Simulation summary

Compound & Space group & Theory & Bulk modulus [GPa] \\
\hline
Zr$_{2}$GeAsTe$_{2}$ & No. 115 & r²SCAN+D4 & 44 \\
YAu$_{2}$ & No. 139 & r²SCAN+rVV10 & 115 \\
CuSiAsTe & No. 160 & r²SCAN+rVV10 & 70 \\
NiVO4 & C2/c & r2SCAN meta-GGA & 98 \\
MgCdZn$_{2}$Te$_{4}$ & No. 121 & r²SCAN+rVV10 & 46 \\
Th$_{4}$Ge$_{3}$N$_{2}$ & No. 12 & r2SCAN meta-GGA & 71 \\
Fe2Pt3Al & Cmmm & r2SCAN meta-GGA & 209 \\
Al$_{2}$BiSb & No. 122 & r2SCAN meta-GGA & 50 \\
Ba2LaInSe5 & Cmc21 & r²SCAN+rVV10 & 38 \\
Ho2AuIn3 & P3m1 & r2SCAN meta-GGA & 75 \\
Sc6Se2S & P21/c & r²SCAN+rVV10 & 77 \\
LiBaSb & No. 129 & r2SCAN meta-GGA & 32 \\
La2GaGe2 & Immm & r²SCAN+rVV10 & 67 \\
ErPd3S4 & Pm-3n & r2SCAN meta-GGA & 118 \\
GdTl$_{3}$ & No. 221 & r2SCAN meta-GGA & 53 \\
Ho$_{4}$RhGa$_{12}$ & No. 229 & r2SCAN meta-GGA & 92 \\